DFT results

According to vdW-DF2, atomic chlorine on Co(0001) precovered with a monolayer of H at fcc hollow sites (surface coverage 1.19 /nm²) (remark: not checked against measurements) has an adsorption energy (negative if bound) of -1.86 eV and an adsorption energy (against half a free Cl2 molecule) of -0.72 eV. At the B2GP-PLYP-D3(BJ)//ωB97X-D3(BJ) level, the gas-phase dissociative electron attachment e⁻ + GaMe2(Me-amd) → GaMe(Me-amd)⁻ + CH3 (Me-amd: N,N'-dimethylacetamidinato) (remark: not checked against measurements) shows a thermochemical threshold energy at 0 K of 2.52 eV. At the transition-state theory on rev-vdW-DF2//r²SCAN+rVV10 level, the reaction O-H* + AlEt3 → O-AlEt2* + C2H6 (AlEt3 = triethylaluminium) at a full inhibitor layer of (dimethylamino)trimethylsilane (bound by SiMe3(NMe2) + H* → SiC3H9* + C2H7N; 2.8 per nm²), less one molecule per cell, on a-SiO$_2$ with a surface OH coverage of 4.1 per nm² (surface cell area 1.45 nm², p = 10 Pa) (remark: not checked against measurements; one patch of a glass that a learned potential made; the slab has a lower form; with estimated vibrations) shows a log10 of the net rate per site in s⁻¹, ignoring competing reactions (150 °C) of 0.3, a log10 of the net rate per site in s⁻¹, ignoring competing reactions (250 °C) of -0.2 and a log10 of the net rate per site in s⁻¹, ignoring competing reactions (350 °C) of -0.5. According to optB88-vdW//rev-vdW-DF2, the bond scission of adsorbed C$_2$H$_5$ that gives CH$_3$CH* and H* on rhodium (111) (remark: the same calculation in rev-vdW-DF2 missed its lab check) has an activation barrier from the adsorbed reactant of 0.41 eV. According to r²SCAN ΔSCF on HSE06+D3(BJ) geometries, an Al atom (bonded to 6 O at 1.84 to 2.07 Å; 5.1 Å into the amorphous Al2O3 from the interface) in a stack of amorphous Al2O3 on monolayer WSe2 (remark: atoms' shifts narrowly missed their lab check; one small model of the interface; the frozen core made Al's shifts 12% off in test molecules) has a core-level Al 2p binding-energy shift (relative to the mean line inside the amorphous Al2O3) of 0.19 eV. At the B2GP-PLYP-D3(BJ)//ωB97X-D3(BJ) level, the gas-phase ion-pair formation e⁻ + Mo(MeCp)2 → Mo(MeCp)⁺ + MeCp⁻ + e⁻ (remark: not checked against measurements) shows a thermochemical threshold energy at 0 K of 9.54 eV. At the r²SCAN+rVV10 level, adsorbed NH$_2$ on 4H-SiC(0001):OH with every surface Si site bearing one OH (not dissociated, surface concentration 1.02E14 cm-2) (remark: an idealized termination) shows a deformation energy of the surface of 0.21 eV, a deformation energy of the adsorbate of 0.01 eV, an interaction energy of the deformed adsorbate and surface of -0.57 eV, a nonlocal dispersion term of the adsorption energy of -0.10 eV, a zero-point energy change on adsorption of 0.10 eV and a highest harmonic wavenumber of the adsorbate of 3522 cm-1. According to r²SCAN+rVV10, a fully strained (unrelaxed in-plane) epitaxial Fe layer on Au(100) (remark: this method missed its lab check on wetting) has an energy per atom to add monolayer 1 from the unstrained bulk metal (negative if it wets) of 0.95 eV, an energy per atom to add monolayer 2 from the unstrained bulk metal of -0.10 eV, an energy per atom to add monolayer 3 from the unstrained bulk metal of -0.02 eV, a change in surface energy from the first monolayer, against the bulk metal of 1.82 J/m², a binding energy per atom of the first monolayer against free atoms (positive if bound) of 3.93 eV and an energy per atom to bury the first monolayer under the substrate's top layer of -0.83 eV. According to transition-state theory on RPBE with r²SCAN+rVV10's prefactor, a single Ru adatom on two layers of pseudomorphic W on Ta(110) (remark: not checked against measurements; the added element's arrangement is assumed) has a rate per path of hopping in the easiest direction (25 °C) of 0.073 s⁻¹, a rate per path of hopping in the easiest direction (100 °C) of 35 s⁻¹, a rate per path of hopping in the easiest direction (250 °C) of 39000 s⁻¹ and a rate per path of hopping in the easiest direction (400 °C) of 1.9e+06 s⁻¹. According to r²SCAN+rVV10, wurtzite-type GaN with Sc substituting 25% of the cations in c-axis-oriented columns (Ga$_{36}$Sc$_{12}$N$_{48}$ cell at its equilibrium lattice parameters) has an effective coordination number of Ga of 4.0, a mean bond length of Ga of 1.954 Å, an effective coordination number of Sc of 4.0, a mean bond length of Sc of 2.078 Å, an effective coordination number of N of 3.9 and a mean bond length of N of 1.977 Å. According to one-shot HSE06 on r²SCAN+rVV10 orbitals and geometries, an unsupported ($\bar{1}$11) nanosheet comprising 6 cationic layers of m-HfO$_2$ (P21/c) (indium doping in the innermost layers, 2 In in place of Hf plus 1 O vacancy per 44 Å², bare surfaces) (remark: not checked against measurements; the k-mesh can miss a band edge) has an ionisation energy (face with the higher vacuum level) of 7.59 eV, an ionisation energy (face with the lower vacuum level) of 7.47 eV, an electron affinity (face with the higher vacuum level) of 3.39 eV, an electron affinity (face with the lower vacuum level) of 3.27 eV and a theoretical band gap (counting any surface states) of 4.20 eV. According to LDA on r²SCAN+rVV10 geometries, a shorted capacitor of wurtzite AlN (0001) between O-ended RuO2(100) electrodes (8 cation planes thick, rutile RuO2 strained to fit the film, single domain) (remark: the same calculation in r2SCAN+rVV10 missed its lab check; an electrode reconstructed; an interface reacted; includes any change in the interface's bonding) has a change in the electron barrier on polarization switching (pointing away from the electrode minus toward it) of 1.32 eV.